Computed values

We ran r²SCAN on rhombohedral Al4C3 in R-3m (-3% biaxial strain in the (10-10) plane) and found that its ΔE vs. the undeformed cell is 26.06 meV atom⁻¹ and its mean in-plane stress σ∥ (positive = tensile) is -12.69 GPa.